* GaAsO4 (gallium arsenate) [P-421m], gap: HSE06, wavelength: 589, thickness: 500: an independent-particle absorption spectrum (r2SCAN+rVV10, shifted to HSE06's gap) Abbe number Vd 32.7